When CHC(O)O* + O* -> CC(O)O* + OH* on Mo (321) is calculated with rev-vdW-DF2 (remark: not checked against measurements), the ΔrE for separately adsorbed species is 0.25 eV.

We ran r2SCAN+rVV10//rev-vdW-DF2 on the decomposition of surface-bound SiF3 to surface-bound SiF2 and fluorine adatom on Ru(0001) (remark: not checked against measurements) and found that its ΔrE for separately adsorbed species is 0.77 eV.

We ran r2SCAN+rVV10 on the reaction Mo(CO)6 → Mo(CO)5* + CO at a full inhibitor layer of CF3COOH (bound by CF3COOH + OH* → C2O2F3* + H2O; 3.4 per nm²) on amorphous SiO2 surface bearing 4.1 OH groups per nm² (surface cell area 1.45 nm²) (remark: not checked against measurements; one patch of a glass that a learned potential made; the slab has a lower form) and found that its ΔEr for forming the adsorbed products from the non-interacting reactants is 0.85 eV and its ΔE_rxn (separated reactants → separated products) is 1.02 eV.

We ran optB88-vdW//r2SCAN+rVV10 on the reaction Ru(tmm)(CO)3 → RuC7H6O3* (in which the surface's Si-N bond parts; Ru(tmm)(CO)3 = tricarbonyl(trimethylenemethane)ruthenium) on amorphous Si2N2O surface model with NH2, OH and NH groups at respective areal densities of 1.7, 3.4 and 3.4 nm⁻² (surface cell area 1.18 nm²) (remark: not checked against measurements; its edge-sharing tetrahedra may be unusually reactive; one patch of a glass that a learned potential made; the slab has a lower form) and found that its ΔEr for forming the adsorbed products from the non-interacting reactants is -0.71 eV.

We ran r2SCAN+rVV10//rev-vdW-DF2 on cleavage of bromine from surface-bound SiBrN(CH3)2, with SiN(CH3)2 and Br both staying adsorbed, on tetragonal WSi2(112) terminated by silicon (remark: not checked against measurements) and found that its ΔrE for separately adsorbed species is -0.10 eV.

When CH3N(CH3)CH2C(CH2)O* + O* -> CH3N(CH2)CH2C(CH2)O* + OH* on Cu (111) is calculated with rev-vdW-DF2 (remark: not checked against measurements), the ΔrE for separately adsorbed species is 0.16 eV.

We ran RPBE//rev-vdW-DF2 on the decomposition of surface-bound CH3CHCH2 to surface-bound CH3CHCH and hydrogen adatom on Ir(111) (remark: not checked against measurements) and found that its ΔrE for separately adsorbed species is -0.13 eV.

We ran r2SCAN+rVV10//rev-vdW-DF2 on the decomposition of surface-bound HN(CH3)2 to surface-bound CH3NHCH2 and hydrogen adatom on Ni(111) (remark: not checked against measurements) and found that its ΔrE for separately adsorbed species is 0.01 eV.

We ran RPBE//rev-vdW-DF2 on the reaction Al(CH3)2BrCl* → Al(CH3)2Cl* + Br* on Al-terminated Al3Ta(110) (remark: this method puts whole depositions too far uphill) and found that its ΔrE for separately adsorbed species is -0.09 eV.

We ran r2SCAN+rVV10 on the reaction Si-H* + HfCp(OMe)3 → Si-Hf(C5H5)(OMe)2* + MeOH (HfCp(OMe)3 = (cyclopentadienyl)trimethoxohafnium) on Si(100)-(2×1) with H-Si-Si-H surface dimers (one H per dimer atom) (surface cell area 1.18 nm²) (remark: not checked against measurements) and found that its ΔEr for forming the adsorbed products from the non-interacting reactants is 0.17 eV, its ΔE_rxn (separated reactants → separated products) is 0.60 eV and its product desorption energy is 0.43 eV.

When the decomposition of surface-bound CH3F to surface-bound CH3 and fluorine adatom on Rh(211) is calculated with RPBE//rev-vdW-DF2 (remark: not checked against measurements), the ΔrE for separately adsorbed species is -0.95 eV.